Simulation summary

We ran r2SCAN+rVV10 on a V monomer on Pt(111) (remark: functionals disagree on its spin) and found that its d_min(adatom–Pt) at the lowest-energy adsorption site is 2.32 Å, its adsorption height at the most stable site, measured from the clean surface's topmost atom is 1.59 Å, its Bader charge at the preferred adsorption site is 1.20 e, its absolute value of the Hirshfeld-projected spin moment on the adatom, most stable site is 1.64 μB and its ΔE_hcp-fcc is -0.003 eV.